Compound, Symmetry, System, Method, Remark, Result
gaseous HNEt2, -, name: diethylamine, binary-encounter-Bethe (BEB) theory on G0W0 levels//ωB97X-D3(BJ), not checked against measurements, Maxwellian EII rate coefficient at kT_e = 2 eV 3.1e-16 m³/s; Maxwellian EII rate coefficient at kT_e = 3 eV 2.6e-15 m³/s; Maxwellian EII rate coefficient at kT_e = 5 eV 1.8e-14 m³/s; Maxwellian EII rate coefficient at kT_e = 10 eV 9.7e-14 m³/s
zircon (ZrSiO4), -, point defect Pd_Zr, DD-RSH-CAM, this charge state isn't settled, "nearest-neighbour Pd–O distance, charge state -2 2.19 Å; off-center distance of the Pd dopant, charge state -2 0.31 Å; nearest-neighbour Pd–O distance, charge state -3 2.27 Å; off-center distance of the Pd dopant, charge state -3 0.00 Å"
gas-phase abstraction Ni(Me-amd)2 + OH → Ni(CH3NC(CH3)NCH2)(Me-amd) + H2O, -, "Me-amd: N,N'-dimethylacetamidinate", ωB97X-D3(BJ), spin-contaminated, partial atomic charge (Hirshfeld) on Ni in product 1 0.20 e
GaAs, -, "(Cu_Ga–H_i) defect complex, total magnetic moment 1 μB for q = 0 and 0 μB for q = -1", HISS + one-dimensional multiphonon theory with HSE06 coupling, "from an extrapolated curve; near or past the s-wave limit, so it only shows fast capture; such values missed their lab check badly, and real capture can be far faster", "hole capture cross-section σ_p at 300 K via direct multiphonon emission, defect charge q = -1 before capture 1.6e-13 cm²"
GaN, -, "(Be_Ga–Vac_Ga) defect complex, charge -1, spin 3/2, about C1 symmetry, nucleus: Ga with 4 N at 1.93 to 1.95 Å, 3.93 Å from the atom with the most spin", r2SCAN on HSE06 geometries, "the sign means little, as η is near 1", nuclear quadrupole coupling constant (NQCC) of gallium-69 -8.83 MHz
TaSi2, "P6222, #180", "point defect S_i, another low-energy configuration, S with 4 Si and 3 Ta neighbors and 0.83 Å from the closest Si site of the perfect crystal, host Si pushed off-site", r²SCAN, -, QTAIM atomic charge q(S) -1.63 e; volume of the S atom's Bader basin 16.1 Å^3
amorphous In-Ga-Zn-O (In:Ga:Zn = 2:1:3), -, "In atom (with a share of the trapped electrons; neighbours O at 2.07 and 2.07 Å; nearest metal Zn at 2.67 Å; 3.11 Å from the defect) at interstitial H (charge -1; as a hydroxyl; nearest metals Ga at 2.3 Å, In at 2.7 Å, Zn at 2.7 Å, In at 2.9 Å and In at 3.0 Å)", r²SCAN, "such values missed their lab check, which had only other elements; a learned potential made the glass; the structure isn't a minimum in HSE06; it may ionize in a larger cell; metals trap two of the electrons, and in HSE06 such forms are almost never as stable as charge +1", ¹¹⁵In NQCC (C_Q) 543 MHz; quadrupole asymmetry parameter η 0.53
binding of the NO3⁻ anion to [Bi(NO3)(H2O)7]²⁺ yielding [Bi(NO3)2(H2O)4]⁺ + 3 H2O in water, -, "ligand, in any protonation state: nitrate", LC-ωPBE-D3(BJ)/SMD//B3LYP-D4 with no outer waters, the same calculation in ωB97M-V/SMD missed its lab check; the method's mean absolute error on like measurements is 10.4 log units, log10 of the stability constant at 25 °C 3.3
TiSi2O6 glass, -, "one CO molecule, at one cell's bottleneck, in a ring of 3 Ti, 4 Si and 7 O atoms, centred 2.13 Å from the nearest atom of the undisturbed glass, closest contact C to O 2.46 Å, at the transition state", r2SCAN+rVV10, a learned potential made the glass, highest harmonic eigenfrequency of the guest with the glass immobilised 2150 cm-1; 2nd highest harmonic frequency from the guest-only partial Hessian 300 cm-1; harmonic wavenumber ν̃ of the 3rd highest guest mode in a rigid glass matrix 270 cm-1; harmonic vibrational frequency of the guest's 4th highest mode with the glass atoms frozen 230 cm-1; harmonic vibrational frequency of the guest's 5th highest mode with the glass atoms frozen 180 cm-1
S vacancy with added H near the interface of amorphous HfO2 on monolayer MoS2, -, "within 1L MoS2, 1.5 Å away from interface no. 1", r2SCAN+rVV10, one site in one model; not checked against measurements, "hydrogen binding energy (positive when bound, relative to the free atom) for a charge-conserving reaction at q = -2 2.59 eV"
"fluorinated anatase TiO2(101), with 5.2 terminal F and 5.2 bridging F per nm², after adsorbing 5.2 HF per nm²", -, "removal of one surface atom as H2O(g), simulation cell with a 1.16 nm² cross-section parallel to the surface", RPBE//r2SCAN+rVV10, "not checked against measurements; a rebuilt layer, which a real surface needn't reach; an upper bound", "lowest removal energy found among the sites, with any ligands supplied by the surface 1.22 eV"
C2H6 adsorbed on the Al/Cu-terminated (101) surface of θ-CuAl2, -, -, rev-vdW-DF2, -, "adsorption zero-point energy difference, adsorbed minus free state 0.01 eV; net Bader charge of the adsorbate -0.05 e; adsorption-induced work function shift Δφ for a surface area of 1.41 nm² per adsorbate -0.07 eV; largest harmonic frequency of the adsorbed species 3008 cm-1"